With r²SCAN, we obtain for V4CoRh5Pt2 (C2/m, monoclinic) a ρ of 12.02 g cm⁻³, an average nearest-neighbor distance ⟨dNN⟩ of 2.613 Å, a length of lattice vector a of 7.547 Å, a cell length b of 7.430 Å, a c-axis lattice parameter of 6.053 Å and an angle β between the conventional lattice vectors a and c of 108.1 °.

With revTPSS, we obtain for the (11-20) face of ordered GeS0.5Te0.5 (R3m, rhombohedral) (8.0 Å thick layer) an electron affinity of 4.05 eV.

Calculations on a 2D sheet of ordered PtS0.5Te1.5 with sX-LDA yield a calculated largest energy gap near the Fermi level of 0.435 eV and a calculated E_gap (HOMO-LUMO) of 0.435 eV.

With r²SCAN, we obtain for neutral Va_Tl in Tl2CuNiF6 (P4/mmm, tetragonal) (calculated in a cell of 30 atoms) (remark: not the ground state) an average outward relaxation of the first-neighbor shell around the defect of 0.021 Å and a largest atomic shift in the host crystal of 0.096 Å.

With r²SCAN, we obtain for Au substituting for In in InN (F-43m) (1 in 27) (remark: doubtful) a substitutional energy of 4.58 eV.

With GGA-PBEsol, we obtain for the (110) face of Ir4RhAl5 (P4/mmm, tetragonal) (6.3 Å thick layer) a work function Φ of 5.08 eV.

With r²SCAN, we obtain for Ta_Cd in wurtzite-stannite Cu2CdSiS4 (1 in every 4 substituted) a substitutional energy of 2.56 eV.

Calculations on the (110) face of Mg2NbPd3 (P4/mmm, tetragonal) (4.1 Å thick layer) with r²SCAN yield a γ_surf of 1.60 J/m2.

With N12, we obtain for the (110) face of CuAu5Sn4 (I4, tetragonal) (17.8 Å thick layer) a work function Φ of 4.02 eV.

Calculations on the (100) face of Fe3Al2B2 (Cmmm, orthorhombic) (4.3 Å thick layer) with SevenNet-0 (machine-learned potential) yield a γ_surf of 2.65 J/m2.

Calculations on NbV2Cr (C2/m, monoclinic) with HSE yield a density of electronic states g(E) within roughly 0.4 eV on either side of the Fermi level of 0.682 states/eV per atom and a mixing energy relative to V3Cr and Nb3Cr in the Immm structure of 26.88 meV atom⁻¹.

Calculations on neutral La_Ti in SrLaTi2O6 (I-42m, tetragonal) (calculated in a cell of 40 atoms) with r²SCAN yield a density of electronic states g(E) within roughly 0.4 eV on either side of the Fermi level of 0.231 states/eV per atom.